BiYSe2 (#123) by DFT (LDA) (remark: doubtful: it includes the strain energy of another functional's geometry) -> energy relative to the composition-weighted average of BiSe and YSe in their Fm-3m forms 120.0 meV per atom